{"compound": "Cd2HgSeTe2", "space_group": "Imm2", "system": "same cell size and shape as Pb2HgSeTe2", "method": "r2SCAN+SOC", "calculated electronic band gap [eV]": 0.0}
{"compound": "C8H8N4O2", "space_group": "P21/c", "system": "at 1 GPa", "method": "HSE06+D3", "longest H–neighbour distance in the first coordination sphere [Å]": 1.093, "relative change in volume ΔV/V_0 [%]": -5.329}
{"compound": "Co-Ni-Ag compound CoNiAg2", "space_group": "P-6m2", "method": "r2SCAN+rVV10", "electronic DOS in a window of about ±0.2 eV centered on the Fermi energy [states/eV per atom]": 0.742, "electron spin polarization in an energy window around E_F [%]": -59.97, "largest atomic spin magnetic moment [Bohr magnetons]": 1.999}
{"compound": "Zr2Fe2RhPdAl2", "space_group": "P-4m2", "system": "on the lattice of Ti2Fe2RhPdAl2", "method": "DFT-r2SCAN", "electronic DOS in a window of about ±0.2 eV centered on the Fermi energy [states/eV per atom]": 0.439}
{"compound": "KF5 (potassium fluoride)", "space_group": "I41/amd", "method": "DFT-HSE06", "remark": "doubtful: it includes the strain energy of another functional's geometry", "heat of formation [eV per atom]": -0.7}
{"compound": "Mo3Al4", "space_group": "I4/mmm", "method": "SOGGA", "heat of formation [eV per atom]": -0.2}
{"compound": "Sn4Se3Te", "system": "nanosheet", "method": "HSE12s", "remark": "doubtful", "CBM effective mass [m0]": 0.16}
{"compound": "CaCoNiSi2 (calcium cobalt nickel silicide)", "space_group": "I-4", "method": "DFT-PBEsol", "heat of formation [eV per atom]": -0.7}